| formula | system | method | remark | result |
|---|---|---|---|---|
| CoSi film grown by thermal ALD from successive CoCl2, SiH4 and H2 exposures, in that order, on Co/Si-terminated CoSi(100) | doses: 10 Pa for 2 s then 100 Pa for 10 s then 100 Pa for 10 s, with 5 s purges | a mean-field microkinetic model on optB88-vdW//rev-vdW-DF2 (worse than guessing on published processes) | this model missed its lab check; growth from the precursor alone may be false; some by-products' volatility is assumed; self-limited growth, off the film's composition; the amount may depend on the film's assumed reach | net areal density of Co atoms added per cycle at 300 °C 22 atoms/nm²; net areal density of Si atoms added per cycle at 300 °C 44 atoms/nm² |
| thermal ALD of CoSi2 on Si-terminated CoSi2(111) from Co(acac)3, then SiH3N(CH3)2 | doses: 10 Pa for 2 s then 100 Pa for 10 s, with 5 s purges, acac: acetylacetonate | a mean-field microkinetic model on optB88-vdW//rev-vdW-DF2 (worse than guessing on published processes) | this model missed its lab check; growth from the precursor alone may be false; the model has no sink for the precursor's carbon, so any that stays limits growth; no growth of CoSi2, with solid C favoured; that may be false, as this functional puts deposition too far uphill | net areal density of Co atoms added per cycle at 200 °C 0.00 atoms/nm²; net areal density of Si atoms added per cycle at 200 °C 0.00 atoms/nm² |